1. Mg3Cd5Se16 (R-3), temperature: 300: r2SCAN+rVV10 κL,c(300 K) from DFT (r2SCAN) + phonon BTE 1.52 W/(m K)